Simulation summary

Calculations on In3PO4 (P63) with r2SCAN+rVV10 yield a shear modulus of 20 GPa and a Young's modulus of 46 GPa.